Calculated properties

hydroxylated (010) surface of β-Ga2O3 with terminal and bridging OH densities of 5.8 and 5.8 nm⁻², respectively, reaction O-H* + Zr(NMe2)4 → O-Zr(NMe2)3* + HNMe2 (first ligand exchange), 1.37 nm² simulation cell; r2SCAN+rVV10 (remark: not checked against measurements; other bonds change too); reaction energy (from the separated reactants to the separated products): -1.72 eV; reaction energy (from the separated reactants to the adsorbed products, before desorption): -2.69 eV; desorption energy of the gaseous product: 0.97 eV